Simulation summary

InGaZnO₄ quenched into the amorphous state at 270 K ps⁻¹, In atom (bonded to 5 O at 2.05 to 2.20 Å), defect-free, quenched sample 7 by LAK on r²SCAN geometries (remark: such values missed their lab check, which had only other elements; a learned potential made the glass; the sign means little, as η is near 1) -> C_Q (e²qQ/h) of ¹¹⁵In 185 MHz